{"compound": "SnO", "space_group": "Cmce", "system": "started as Cmce (form 1)", "method": "rev-vdW-DF2", "energy of formation [eV/atom]": -1.33, "observed": "SnO (P4/nmm): formation enthalpy = -285.8 kJ/mol (298 K)"}